Computed values

Ca4BiTe2I (space group I4/mmm), Ge substituting for Bi, 1 in 4 | MACE-MPA-0 (machine-learned potential) | energy of substitution: 0.91 eV
tetragonal WNb2HfN2 (space group P4mm), S_N defect (next to 4 Hf, 1 Nb and 1 W), site fraction 1/8 | DFT (PBEsol) | energy of substitution: 2.45 eV